Computed values

| Crystal | Method | Total-energy difference, adatom at the base of the step minus adatom on the terrace [eV] |
|---|---|---|
| a single Sn adatom at a B step (with a triangular microfacet) of Au(111) | r2SCAN+rVV10 | -0.571 |